Simulation summary

Crystal	Symmetry	System	Method	Remark	Result
fcc La	Fm-3m	r2SCAN structure	LAK + Boltzmann transport with a constant mean free path	the same calculation in r2SCAN missed its lab check; the structure isn't fully relaxed; the lattice has imaginary phonons at 295 K in one or more functionals	apparent carrier density from the size of the mean Hall coefficient at 295 K 68.4 ×10²² cm⁻³; Hall mobility at 295 K per nm of mean free path 0.112 cm²/(V s)
Si0.5Ge0.5(100)-(2×1), with one H on each dimer atom	-	etch step Cl2(g) → Cl (on a further Si) + Cl (on a further Si), with the surface's Ge-Si and Ge-Si parted (the first reaction of Cl2 near the Ge-Ge back bond of (*Ge)2(*SiH)GeH), 1.22 nm² cell	r²SCAN+rVV10	not checked against measurements; one random arrangement of the alloy	adsorption energy before reaction (negative if bound) -0.30 eV
4H-SiC(0001) with 1.0 Cl atoms/nm² in place of OH in an initial monolayer of one OH per surface Si	-	0.98 nm^2 surface supercell	r²SCAN+rVV10	from a provisional projection; on the hexagonally stacked one of this polytype's two terraces; the starting surface has a lower form	mean ICOHP of the intact back bonds to C before the modification (surface Si bonded to 1 Cl of the added atoms) -7.24 eV; mean ICOHP of the intact back bonds to C after the modification (surface Si bonded to 1 Cl of the added atoms) -7.24 eV
amorphous HfO2 with 6.7 OH per nm²	-	(cyclopentadienyl)tris(dimethylamido)hafnium adsorbed on a full inhibitor layer of acetylacetone (enol) (bound by Hacac + OH* → C5H7O2* + H2O; 3.3 per nm²), less one molecule per cell,, 1.19 nm² cell, gas at 10 Pa	transition-state theory on ωB97M-V//r²SCAN+rVV10	not checked against measurements; one patch of a glass that a learned potential made; with estimated vibrations	log10 of the equilibrium fractional coverage by the intact molecule, ignoring reactions (250 °C) -8.1
gas-phase dissociative ionization e⁻ + PMe2(SMe) → PMe2⁺ + SMe + 2 e⁻	-	-	r²SCAN-D4//ωB97X-D3(BJ)	not checked against measurements	thermochemical threshold energy at 0 K 10.75 eV
hydroxylated monoclinic ZrO2(001), with 7.5 bridging OH per nm²	-	reaction O-H* + SiMe3(NMe2) → O-SiMe3* + HNMe2 (first ligand exchange), 1.07 nm² cell	ωB97M-V//r²SCAN+rVV10	r2SCAN+rVV10 missed its lab check on barriers	activation barrier (from the adsorbed state) 0.68 eV; transition-state energy (relative to the separated reactants) -0.26 eV; reverse barrier (from the adsorbed products) 1.28 eV; overall barrier (largest rise from any state to a later one, desorption included) 0.68 eV
diamond cubic silicon	Fd3̄m, #227	tin–nitrogen complex (Sn_Si–Nᵢ), charge 0, spin 1/2, about Cs symmetry, nucleus: N with 3 Si at 1.73 to 1.76 Å, part of the defect, 1.73 Å from the atom with the most spin	r²SCAN on HSE06 geometries	sensitive to the k-mesh	quadrupole coupling eQVzz/h of ¹⁴N -2.33 MHz; net spin on the atom (in its Voronoi cell) 0.012 electrons
anatase (titanium dioxide)	-	silver-on-titanium substitution (Ag_Ti)	G₀W₀@r²SCAN + r²SCAN relaxation energies	less sure for a partly filled d or f shell; the host's gap is unsure; not converged with the cell's size; not checked against measurements	transition level above valence band (+1/0) 0.97 eV; transition level above valence band (-2/-3) 2.68 eV
clean Mo(110)	-	reaction Mo-[C5H13O2Si]* + MoO2Cl2 → Mo-MoOCl2(O[C5H13O2Si])* at a full inhibitor layer of trimethoxy(propyl)silane (bound by Si(nPr)(OMe)3 → SiC5H13O2* + CH2O* + ½ H2; 2.0 per nm²), 10 Pa gas pressure, 1.54 nm² cell	transition-state theory on rev-vdW-DF2//r²SCAN+rVV10	not checked against measurements; from a constrained structure, not a true saddle; the adsorbed precursor is ionized, so this holds only at about one per cell; the top may be a constrained point on the way into the layer; with estimated vibrations	log10 of the rate constant of the reaction from the adsorbed state in s⁻¹ (400 °C) 8.4
reaction TiCpCl2* + Al(CH3)2Cl2* → Ti(CH3)CpCl2* + Al(CH3)Cl2* on Al-terminated Al3Ti(110)	-	-	r²SCAN+rVV10//rev-vdW-DF2	this method puts whole depositions too far uphill; may include the slab's own magnetism	reaction energy (each species adsorbed separately) 0.45 eV
gaseous La(OMe)2	-	name: dimethoxolanthanum	ωB97M-V//ωB97X-D3(BJ)	not checked against measurements	vertical ionization energy 4.88 eV; adiabatic ionization energy 4.71 eV; vertical electron affinity 0.62 eV; adiabatic electron affinity 0.63 eV; anion vertical detachment energy 0.69 eV
NiCuSb₂	P3̄m1, #164	-	r²SCAN + Boltzmann transport	this method missed its lab check	phonon-limited resistivity at 295 K (along a) 7.91 μΩ cm; phonon-limited resistivity at 295 K (along c) 13.6 μΩ cm; phonon-limited resistivity at 295 K (averaged over directions) 9.19 μΩ cm
ruthenium monosilicide	Pm3̄m, #221	oxygen at an interstitial site (Oᵢ), alternative low-energy configuration, O coordinated to 2 Si and 2 Ru, 1.60 Å from the closest Si site of the defect-free lattice	r2SCAN	rough, from a coarse k-mesh	relaxation volume 12.3 Å³
the second transition state in the aqueous cleavage of the Si-N bond of Si(OH)3-NHSiH3 (a cluster model of silicon nitride) by HF	-	3 further explicit waters, etchant at 1 mol/L, associative path; at this point: Si-N breaks	ωB97M-V/SMD//B3LYP-D4	-	Si-N Wiberg bond order (bond to the leaving group) 0.21; intrinsic atomic orbital charge on the central Si 1.93 e; intrinsic atomic orbital charge on the leaving N -0.97 e
cobalt disilicide	-	type A step (close-packed edge, {100}-type riser) between (111) terraces, fluorite structure, unreconstructed, terrace ending in a whole Si-Co-Si layer, one layer high, from the vicinal (112) surface with terraces 8.7 Å wide, third lowest-energy edge termination in PBEsol at midway chemical potentials, whose least coordinated atom is Co with 4 neighbours, with 1 fewer Si atom per period than the crystal and its terraces would have, mean over the Si atoms with 6 neighbours within 2.76 Å	PBEsol	-	outward displacement from the bulk site (normal to the vicinal surface) -0.14 Å; mean change in its bond lengths from the bulk -2.5 %
a-SiC:H (42 at.% H, Si₄₀C₄₄H₆₀)	-	one NO molecule, static geometry at the minimum-energy site of one simulation cell, centre 2.11 Å from the closest atom of the guest-free glass, closest contact N···H = 1.88 Å	r²SCAN+rVV10	the glass is a bond-switching model; the search can miss sites where the gas takes an electron or reacts	Bader charge of the molecule -0.17 e; share of the free molecule's spin that stays on it 0.99; bond length in the molecule 1.179 Å; largest displacement of an atom of the glass 0.08 Å; strain energy of the glass 0.03 eV
gas-phase dissociative electron attachment e⁻ + Ga(iPr) → Ga⁻ + iPr	-	-	r²SCAN-D4//ωB97X-D3(BJ)	not checked against measurements; an atom's spin-orbit lowering may be too small	thermochemical threshold energy at 0 K 1.59 eV
Sr₁₀Al₄Si₆O	Immm, #71	crystal structure from r²SCAN, cell edges a, b, c in order of increasing length	HSE06 + Boltzmann transport with a constant mean free path	not checked against measurements	transverse orbital magnetoresistance Δρ/ρ (averaged over three axes, with field times mean free path at 100 T nm) 1.5 %; transverse orbital magnetoresistance Δρ/ρ (averaged over three axes, with field times mean free path at 1000 T nm) 95 %; longitudinal orbital magnetoresistance Δρ/ρ (averaged over three axes, with field times mean free path at 100 T nm) 1.4 %; longitudinal orbital magnetoresistance Δρ/ρ (averaged over three axes, with field times mean free path at 1000 T nm) 65 %
lanthanum disilicide	I4₁/amd, #141	off-stoichiometric, +0.2 at.% Si	PBEsol + transition-state theory with r²SCAN vibrations	the same calculation in r2SCAN missed its lab check on diffusion in compounds; leaves out a mechanism that could be faster; a lower path may exist	Arrhenius activation energy at 300 °C of the net-transport (not tracer) diffusivity of La (along c) 3.50 eV; log10 of the net-transport (not tracer) diffusivity of La in cm²/s at 100 °C (along c) -49.1; log10 of the net-transport (not tracer) diffusivity of La in cm²/s at 300 °C (along c) -32.6; log10 of the net-transport (not tracer) diffusivity of La in cm²/s at 400 °C (along c) -28.0
amorphous SiO₂ slab bearing 4.1 OH per square nanometer of surface	-	band of the bend of OH bonded to Si (mixed with the antisymmetric Si-O stretch of OH bonded to Si; motion of the slab's own bonds; the 2nd highest in wavenumber of 4 such; one mode per cell) at the reacting site before the step O-H* + HfCl4 → O-HfCl3* + HCl, supercell cross-section 1.5 nm²	rev-vdW-DF2	such values missed their lab check in r2SCAN+rVV10; one small patch, and a learned potential made the glass	harmonic wavenumber 1019 cm-1
a-In–Ga–Zn–O with cation ratio In:Ga:Zn = 2:2:1	-	O atom (bonded to 2 In and 2 Zn; 3.75 Å from the defect) at interstitial H (charge +1; as a hydroxyl; nearest metals Ga at 2.3 Å, Ga at 2.3 Å, Zn at 2.4 Å, Zn at 2.5 Å and In at 2.6 Å)	r2SCAN	such values missed their lab check; a learned potential made the glass; includes a lasting rearrangement of the glass	quadrupole coupling C_Q of ¹⁷O 3.74 MHz; field-gradient asymmetry η 0.54
gas-phase dissociation AlMe3(PH3) → AlMe2(PH3) + CH3	-	-	PBE0-D3(BJ)//ωB97X-D3(BJ)	not checked against measurements	bond dissociation energy at 0 K 3.35 eV
gas-phase reaction Y(OEt)3 → Y(OH)(OEt)2 + C2H4	-	-	ωB97M(2)//PBE0-D3(BJ)	not checked against measurements	reaction enthalpy at 298 K 58.7 kJ/mol
gas-phase dissociative ionization e⁻ + SnMe3(OCH2CF3) → SnMe3⁺ + OCH2CF3 + 2 e⁻	-	-	r²SCAN-D4//ωB97X-D3(BJ)	not checked against measurements	thermochemical threshold energy at 0 K 9.93 eV
gas-phase reaction Sn(NEtMe)2 → Sn(NEtMe) + NEtMe	-	-	ωB97M-V//PBE0-D3(BJ)	not checked against measurements	bond dissociation enthalpy at 298 K 247.7 kJ/mol; Gibbs energy of reaction at 298 K and 1 bar 186 kJ/mol; Gibbs energy of reaction at 500 K and 1 bar 143 kJ/mol; Gibbs energy of reaction at 700 K and 1 bar 101 kJ/mol
amorphous Ga₂O₃	-	O atom (bonded to 3 Ga; 3.29 Å from the defect) at an O vacancy (charge +2; the missing O was bonded to 3 Ga; nearest metals Ga at 2.3 Å, Ga at 2.4 Å, Ga at 2.7 Å, Ga at 3.0 Å and Ga at 3.3 Å)	r2SCAN	not checked against measurements; a learned potential made the glass; without the cell's charged background, about 0.2 eV higher per unit of positive charge; with the core hole its sign may differ	initial-state O 1s binding-energy shift (relative to its element's mean in the defect-free film) 0.30 eV; initial-state O 1s binding-energy shift (relative to the same atom without the defect) 0.16 eV
gas-phase reaction GaMe3(NHMe2) → GaMe3 + HNMe2	-	-	ωB97M(2)//PBE0-D3(BJ)	this method missed its lab check	bond dissociation enthalpy at 298 K 87.9 kJ/mol
O₂_i molecule in a-In-Ga-Zn-O at an In:Ga:Zn atomic ratio of 4:1:1	-	E_F = E_C, O₂ gas reference, site bordering a void, molecular O₂ with S = 1 for q = 0, O–In bond length 2.49 Å, other O without metal bonds	HISS	a learned potential made the glass; not checked against measurements, and a related check on crystals missed; without dispersion; one site in one model	formation energy (charge 0) 1.40 eV; formation energy (charge -2) -0.95 eV
AlCl3 adsorbed on bare bixbyite In2O3(111)	-	coverage 0.56 per nm², intact	r²SCAN+rVV10 in VASP	not checked against measurements	adsorption energy (against half a free Al2Cl6 molecule) -2.64 eV
product complex for the gas-phase ligand-exchange reaction MoF₆ + AlI₃ → MoF₅I + AlFI₂	-	2S+1 = 1	ωB97X-D3(BJ)	-	Mo-F distance (bond that the reaction breaks) 2.19 Å; Mo-F Mayer bond order (bond that the reaction breaks) 0.38; Al-I distance (bond that the reaction breaks) 3.70 Å; Al-I Mayer bond order (bond that the reaction breaks) 0.00; Mo-I distance (bond that the reaction forms) 2.56 Å; Mo-I Mayer bond order (bond that the reaction forms) 1.56
amorphous In-Ga-Zn oxide (In:Ga:Zn = 1:1:4)	-	Zn atom (bonded to 3 O; to 4 O without the defect; 2.54 Å from the defect) at an O vacancy holding one H (charge -1; as H on metal; the missing O was bonded to 1 Ga and 2 Zn; nearest metals Ga at 1.9 Å, Zn at 2.0 Å, Zn at 2.5 Å, Zn at 3.5 Å and Zn at 3.6 Å)	r2SCAN	such values missed their lab check; a learned potential made the glass; metals trap two of the electrons, and in HSE06 such forms are almost never as stable as charge +1; includes a lasting rearrangement of the glass	quadrupole coupling C_Q of ⁶⁷Zn 49.6 MHz; field-gradient asymmetry η 0.51
thermal ALD of Ru on Ru(0001) from [RuCl2(CO)3]2, then B2H6	-	doses: 10 Pa for 2 s then 100 Pa for 10 s, with 5 s purges	a mean-field microkinetic model on r²SCAN+rVV10//rev-vdW-DF2 (worse than guessing on published processes)	this model missed its lab check; the model has no sink for the precursor's carbon, so any that stays limits growth; unlimited, CVD-like growth from an endless supply of gas; the outcome rests on a by-product's vapour pressure, which is very unsure	net Ru growth per cycle (400 °C) 42 atoms/nm²